DFT results

Crystal, System, Method, Remark, Result
intermediate of the gas-phase ligand exchange WH2Cp2 + AlCl3 → WH2CpCl + AlCpCl2, "total spin 0, having both the existing and the new bonds", r2SCAN-D4//ωB97X-D3(BJ), not checked against measurements, enthalpy change from the free reactants at 298 K 16.6 kJ mol⁻¹
hydrogen diffusion along the (11-22)[1-100] symmetric tilt grain boundary in hexagonal close-packed ruthenium, -, GGA-PBEsol, the same calculation in r2SCAN missed its lab check, barrier to interstitial diffusion of H along [1-100] 0.71 eV; barrier to interstitial diffusion of H along [11-2-3] 0.56 eV